Calculations on Mg10Zn3In3 in P-62m with r²SCAN yield an interband ε2 (0.5 eV) of 191, an interband ε2 (0.75 eV) of 115, an interband ε2 (1 eV) of 71, an interband ε2 (1.25 eV) of 51, an interband ε2 (1.5 eV) of 37 and an interband ε2 (2 eV) of 18.
Calculations on Mg3HfPd4 in I4/mmm with r²SCAN yield a states at Fermi level with spin-orbit coupling of 0.53 per eV per atom.
Calculations on Co2HTeO6 in P1 with r²SCAN+U yield a mean Bader basin volume (Co) of 9.2 Å³, a mean Bader basin volume (H) of 2.1 Å³, a mean Bader basin volume (Te) of 8.7 Å³ and a mean Bader basin volume (O) of 12.9 Å³.
Calculations on Bi(SeO3)Cl in Pnma with r²SCAN shifted to the HSE06 gap yield a refractive index at long wavelengths of 2.05, an electronic permittivity of 4.19, a refractive index at 589 nm of 2.11, a birefringence at long wavelengths of 0.100, a birefringence at 589 nm of 0.114 and a Abbe number of 25.